First-principles data

| crystal | space group | case | method | remark | result |
|---|---|---|---|---|---|
| La₃Fe₂O₃P₂ | No. 139 | [100], [001] shear strain component = +4.5% | r²SCAN | - | density of states within about 0.2 eV of the Fermi energy 0.356 states/eV per atom; energy difference ΔE with respect to the unstrained lattice 6.065 meV atom⁻¹; τ_shear 2.883 GPa |
| Zr4FeAl2O | P-3m1 | - | PBEsol | - | D_calc 5.982 g cm⁻³; ⟨d_NN⟩ 2.536 Å; lattice constant a 3.188 Å; c-axis lattice parameter 15.48 Å; average Zr-site bond length (3 nearest neighbors) 2.407 Å |
| SrCu₂O₂ | No. 141 | biaxially strained by +2% in the (001) plane | rigid-ion Morse (force field) | doubtful: it relaxed to a cell whose proportions differ from the given one's by over 8% | energy difference ΔE with respect to the unstrained lattice 2.993 meV atom⁻¹; average in-plane stress (tensile positive) 1.664 GPa |
| Ru₄Cu | No. 87 | [100], [001] shear strain component = +1.8% | PBEsol+DMFT | - | largest persistent d-electron local moment in the paramagnet 0.205 μB; instantaneous d-shell moment (maximum over sites) 1.604 μB; mass enhancement m*/m 1.268 |
| HfMo₃Ti₂N₆ | No. 156 | - | r²SCAN | - | atomic volume 10.2 Å³ per atom |
| GeSSe | - | atomically thin sheet | r²SCAN | doubtful | ionization potential 6.33 eV |
| Ag₂PbS₃ | No. 36 | - | LDA | doubtful: it includes the strain energy of another functional's geometry | formation energy per atom -0.11 eV/atom |
| BaInSn₄ | No. 71 | - | MACE-MPA-0 (machine-learned potential) | without LO-TO splitting | maximum zone-center phonon frequency (no LO-TO splitting) 126 cm⁻¹ |
| Ag₂GeO₃ | No. 9 | - | SevenNet-l3i5 (machine-learned potential) | - | lowest Γ-point phonon frequency excluding acoustic modes (imaginary reported as negative) 23.43 cm⁻¹ |
| Cs2KVBr6 | Fm-3m | - | MACE-MPA-0 (machine-learned potential) | - | formation energy per atom -1.59 eV/atom |
| Ba₂Se₃ | No. 2 | - | PET-OMAD-S (machine-learned potential) | - | bulk elastic modulus 36 GPa |
| KHg4Bi3 | P4/mmm | -3% biaxial strain in the (001) plane | r²SCAN | - | atomic volume 32.4 Å³ per atom |
| hexagonal diamond Si | - | - | SCC-DFTB (tight binding) | - | ΔE (vs. P43212 phase) -236.6 meV atom⁻¹ |
| SrLaRu₂Si₂ | No. 99 | - | HSE06 | - | density of states within about 0.2 eV of the Fermi energy 0.495 states/eV per atom; Hill shear modulus 37.55 GPa; aggregate Young's modulus Y (VRH) 87.81 GPa; c11 190.1 GPa; c12 61.19 GPa; c13 22.06 GPa |
| CdHg₂Zn₂S₅ | No. 160 | pressurized to 4 GPa | PET-OMAD-S (machine-learned potential) | - | atomic volume 21.4 Å³ per atom |
| NaLiZnO₂ | No. 156 | uniaxial strain ε = -1.2% along [0001] | HSEsol | - | m_e* 0.32 m_0 |